Calculated properties

| formula | system | functional | remark | result |
|---|---|---|---|---|
| In vacancy in the interfacial region of pseudomorphic In0.5Ga0.5As on InP(001) | 2.2 Å deep in In0.5Ga0.5As, measured from interface 1, 4-fold coordinated by As | DFT-HSE06 | one site in one model; a metastable level; the defect moves or rebonds away from this site; this method missed its lab check; includes rebonding | position of the vertical +3 → +2 level above the top of the valence band of In0.5Ga0.5As 0.79 eV; reorganisation energy released in charge state +2 after vertical charge transition from +3 0.65 eV; mass-weighted displacement ΔQ between charge states +3 and +2 30.4 amu^½ Å |
| an In vacancy near the interface of Al2O3 on cation-terminated In0.5Ga0.5As(001) | 6.4 Å into the In0.5Ga0.5As from interface 2, the lower cation-terminated (001) face of In0.5Ga0.5As against Al2O3, at a site bonded to 4 As | DFT-HSE06 | one site in one model; one charge is only metastable; the defect moves or rebonds away from this site; this method missed its lab check | position of the vertical +1 → 0 level above the top of the valence band of In0.5Ga0.5As 0.96 eV; reorganisation energy released in charge state 0 after vertical charge transition from +1 0.25 eV; position of the vertical 0 → +1 level above the top of the valence band of In0.5Ga0.5As 0.22 eV; reorganisation energy released in charge state +1 after vertical charge transition from 0 0.48 eV; mass-weighted displacement ΔQ between charge states +1 and 0 7.6 amu^½ Å |